gaseous Mo(CO)5, name: pentacarbonylmolybdenum
functional: PBE0-D3(BJ)//ωB97X-D3(BJ)
remark: not checked against measurements
vertical electron affinity: 1.77 eV
adiabatic electron affinity: 2.00 eV
vertical photodetachment energy of the anion: 2.20 eV

gaseous ZnBrI, name: bromoiodozinc
functional: r2SCAN-D4//ωB97X-D3(BJ)
remark: not checked against measurements; probably a little low, as the bonds to iodine come out too short
vertical electron affinity: 0.47 eV
vertical photodetachment energy of the anion: 2.45 eV

gaseous RuI(CO)3, name: tricarbonyliodoruthenium
functional: ωB97M-V//ωB97X-D3(BJ)
remark: not checked against measurements; probably a little low, as the bonds to iodine come out too short
vertical electron affinity: 2.46 eV
vertical photodetachment energy of the anion: 3.46 eV

gaseous MnBr(CO)5, name: bromopentacarbonylmanganese
functional: B2GP-PLYP-D3(BJ)//ωB97X-D3(BJ)
remark: not checked against measurements; the double hybrid and the other functionals disagree; spin-contaminated
vertical electron affinity: -0.35 eV

gaseous Ti(NH2)2, name: diamidotitanium
functional: B2GP-PLYP-D3(BJ)//ωB97X-D3(BJ)
remark: not checked against measurements; spin-contaminated
vertical electron affinity: 0.22 eV
adiabatic electron affinity: 0.30 eV
vertical photodetachment energy of the anion: 0.29 eV

gaseous Fe(CO)2, name: dicarbonyliron
functional: r2SCAN-D4//ωB97X-D3(BJ)
remark: not checked against measurements; the double hybrid and the other functionals disagree
vertical electron affinity: 1.04 eV

gaseous IrOI2, name: diiodooxoiridium
functional: CCSD(T)//ωB97X-D3(BJ)
remark: not checked against measurements; probably a little low, as the bonds to iodine come out too short
vertical electron affinity: 2.51 eV
vertical photodetachment energy of the anion: 3.13 eV

gaseous CuCl(py), name: chloro(pyridine)copper
functional: r2SCAN-D4//ωB97X-D3(BJ)
remark: not checked against measurements
vertical electron affinity: 0.58 eV
adiabatic electron affinity: 0.88 eV
vertical photodetachment energy of the anion: 0.93 eV

gaseous ZrBr3, name: zirconium tribromide
functional: ωB97M-V//ωB97X-D3(BJ)
remark: not checked against measurements; spin-contaminated
vertical electron affinity: 1.39 eV

gaseous SnI, name: tin monoiodide
functional: B2GP-PLYP-D3(BJ)//ωB97X-D3(BJ)
remark: not checked against measurements; probably a little low, as the bonds to iodine come out too short
vertical electron affinity: 1.26 eV
vertical photodetachment energy of the anion: 1.46 eV

gaseous FeI2, name: iron diiodide
functional: CCSD(T)//ωB97X-D3(BJ)
remark: not checked against measurements; probably a little low, as the bonds to iodine come out too short
vertical electron affinity: 2.26 eV
vertical photodetachment energy of the anion: 2.28 eV

gaseous Ir(CO)(PF3), name: carbonyl(trifluorophosphine)iridium
functional: ωB97M-V//ωB97X-D3(BJ)
remark: not checked against measurements; unsure, as CCSD(T) disagrees; includes a large, rough spin-orbit shift
vertical electron affinity: 0.98 eV

gaseous SiHCl, name: chlorosilylene
functional: B2GP-PLYP-D3(BJ)//ωB97X-D3(BJ)
remark: not checked against measurements
vertical electron affinity: 0.93 eV
vertical photodetachment energy of the anion: 1.25 eV

gaseous FeI(CO)4, name: tetracarbonyliodoiron
functional: PBE0-D3(BJ)//ωB97X-D3(BJ)
remark: not checked against measurements; the double hybrid and the other functionals disagree; probably a little low, as the bonds to iodine come out too short
vertical electron affinity: 1.92 eV
vertical photodetachment energy of the anion: 3.37 eV

gaseous GaMeI, name: iodo(methyl)gallium
functional: B2GP-PLYP-D3(BJ)//ωB97X-D3(BJ)
remark: not checked against measurements; probably a little low, as the bonds to iodine come out too short
vertical electron affinity: 1.42 eV
vertical photodetachment energy of the anion: 2.41 eV

gaseous La(SH), name: (sulfanyl)lanthanum
functional: B2GP-PLYP-D3(BJ)//ωB97X-D3(BJ)
remark: not checked against measurements; spin-contaminated
vertical electron affinity: 0.73 eV
adiabatic electron affinity: 0.77 eV
vertical photodetachment energy of the anion: 0.84 eV

gaseous AsI3, name: arsenic triiodide
functional: B2GP-PLYP-D3(BJ)//ωB97X-D3(BJ)
remark: not checked against measurements; probably a little low, as the bonds to iodine come out too short
vertical electron affinity: 1.23 eV
vertical photodetachment energy of the anion: 3.19 eV

gaseous AsO2I, name: iododioxoarsenic
functional: CCSD(T)//ωB97X-D3(BJ)
remark: not checked against measurements; probably a little low, as the bonds to iodine come out too short
vertical electron affinity: 1.53 eV
vertical photodetachment energy of the anion: 3.63 eV

gaseous AlHI2, name: hydridodiiodoaluminium
functional: PBE0-D3(BJ)//ωB97X-D3(BJ)
remark: not checked against measurements
vertical electron affinity: 0.49 eV
adiabatic electron affinity: 1.45 eV
vertical photodetachment energy of the anion: 2.33 eV

gaseous GeMe2I, name: iododimethylgermanium
functional: ωB97M-V//ωB97X-D3(BJ)
remark: not checked against measurements; probably a little low, as the bonds to iodine come out too short
vertical electron affinity: 1.37 eV
vertical photodetachment energy of the anion: 2.78 eV

gaseous H2CS, name: thioformaldehyde
functional: CCSD(T)//ωB97X-D3(BJ)
remark: not checked against measurements
vertical electron affinity: 0.18 eV
adiabatic electron affinity: 0.46 eV
vertical photodetachment energy of the anion: 0.53 eV

gaseous CaI2, name: calcium diiodide
functional: B2GP-PLYP-D3(BJ)//ωB97X-D3(BJ)
remark: not checked against measurements; probably a little low, as the bonds to iodine come out too short
vertical electron affinity: 0.99 eV
vertical photodetachment energy of the anion: 1.46 eV

gaseous MoI5, name: molybdenum pentaiodide
functional: CCSD(T)//ωB97X-D3(BJ)
remark: not checked against measurements; probably a little low, as the bonds to iodine come out too short
vertical electron affinity: 3.33 eV
vertical photodetachment energy of the anion: 3.88 eV

gaseous FeH2(CO)2, name: dicarbonyldihydridoiron
functional: CCSD(T)//ωB97X-D3(BJ)
remark: not checked against measurements; spin-contaminated
vertical electron affinity: 1.37 eV

gaseous WO2I, name: iododioxotungsten
functional: r2SCAN-D4//ωB97X-D3(BJ)
remark: not checked against measurements; probably a little low, as the bonds to iodine come out too short
vertical electron affinity: 2.16 eV
vertical photodetachment energy of the anion: 2.51 eV

gaseous CFClBrI, name: bromochlorofluoroiodomethane
functional: r2SCAN-D4//ωB97X-D3(BJ)
remark: not checked against measurements
vertical electron affinity: 0.84 eV
adiabatic electron affinity: 1.93 eV
vertical photodetachment energy of the anion: 2.75 eV

gaseous Cu(O2CH), name: (formato)copper
functional: r2SCAN-D4//ωB97X-D3(BJ)
remark: not checked against measurements
vertical electron affinity: 1.18 eV
adiabatic electron affinity EA_ad (anion undergoes rearrangement): 1.47 eV
anion vertical detachment energy (after anion rearrangement): 1.86 eV

gaseous C5F10O, name: perfluoro(3-methyl-2-butanone)
functional: B2GP-PLYP-D3(BJ)//ωB97X-D3(BJ)
remark: not checked against measurements
vertical electron affinity: 0.74 eV
vertical photodetachment energy of the anion: 2.27 eV

gaseous Te(NMe2), name: (dimethylamido)tellurium
functional: ωB97M-V//ωB97X-D3(BJ)
remark: not checked against measurements
vertical electron affinity: 1.19 eV
adiabatic electron affinity: 1.61 eV
vertical photodetachment energy of the anion: 1.79 eV

gaseous Cl2, name: chlorine
functional: PBE0-D3(BJ)//ωB97X-D3(BJ)
remark: not checked against measurements
vertical electron affinity: 0.83 eV
vertical photodetachment energy of the anion: 4.22 eV

gaseous MoCl3Br2, name: dibromotrichloromolybdenum
functional: CCSD(T)//ωB97X-D3(BJ)
remark: not checked against measurements
vertical electron affinity: 3.68 eV
adiabatic electron affinity: 4.23 eV
vertical photodetachment energy of the anion: 4.28 eV

gaseous ZrI2, name: zirconium diiodide
functional: ωB97M-V//ωB97X-D3(BJ)
remark: not checked against measurements; probably a little low, as the bonds to iodine come out too short
vertical electron affinity: 1.60 eV